Simulation summary

Q: What does DFT (PBEsol) give for cluster of 2 Ir atoms on Si(111) terminated by a single H on each top Si atom (most stable structure found, including reactions with the surface) (remark: the same calculation in r2SCAN+rVV10 missed its lab check; it reacts with the surface, and a lower structure may well be missing)?
A: The binding energy per atom against isolated adatoms (positive if bound) is 0.70 eV, the energy per atom relative to the bulk metal is 1.30 eV and the binding energy per atom against free atoms (positive if bound) is 7.07 eV.

Q: What does r2SCAN+rVV10 give for a 3-atom iridium nucleus on clean TiN(111) (Ti-terminated) (best structure from the search, no reaction with the substrate) (remark: this method missed its lab check; the program warned about an electronic state; the slab's magnetism may be an artefact)?
A: The binding energy per atom against isolated adatoms (positive if bound) is 0.10 eV and the energy to detach one atom as an isolated adatom is 0.24 eV.